{"compound": "Zn16CuLi12Sb4S32", "space_group": "P2, No. 3", "system": "NM calculation", "method": "r²SCAN", "cohesive energy of the solid [eV/atom]": 3.25, "electronic DOS g(E_F) [per eV per atom]": 0.152}
{"compound": "Ga5Hg4KSe6S6", "space_group": "P1, No. 1", "method": "r²SCAN", "cohesive energy of the solid [eV/atom]": 2.92}
{"compound": "HfSiTe", "space_group": "P4/nmm, No. 129", "method": "r²SCAN", "cohesive energy of the solid [eV/atom]": 5.22, "electronic DOS g(E_F) [per eV per atom]": 0.223}